First-principles data

ZrO<sub>2</sub> (zirconium(IV) oxide) [Pca2<sub>1</sub>], Mg<sub>Zr</sub> center
functional: DD-RSH-CAM
transition level above valence band (0/-2): 2.11 eV
transition level below conduction band (0/-2): 4.36 eV

the reaction Al(acac)I* → Al(acac)* + I* on Al/Ni-terminated NiAl(110), acac: acetylacetonate
functional: rev-vdW-DF2
remark: the saddle has no imaginary mode on a rigid slab; an earlier saddle may be higher
Al-I distance in the transition state (breaking bond): 3.81 Å
net Bader charge on the adsorbate in the transition state: 0.45 e
zero-point correction to the forward barrier: 0.00 eV

wurtzite AlN with Zn on 18.8% of the cation sites and compensating vacancies on 6.25% of the N sites, stress-free, one quasi-random Al39Zn9N45 cell, single domain
functional: HSE
remark: not checked against measurements
elastic constant C11: 321 GPa
elastic constant C12: 122 GPa
elastic constant C13: 100 GPa
elastic constant C33: 303 GPa
elastic constant C44: 94 GPa

polar Pca2₁ ZrO<sub>2</sub> containing Bi on 12.5% of cation sites together with compensating O-site vacancies on 3.12% of O sites, zero stress, single Zr<sub>28</sub>Bi<sub>4</sub>O<sub>62</sub> SQS, single domain, axis 1 ∥ long axis, axis 3 ∥ P (fluorite reference)
functional: r²SCAN
remark: not checked against measurements
piezoelectric constant d33,f of a clamped film (along c): -5.62 pm/V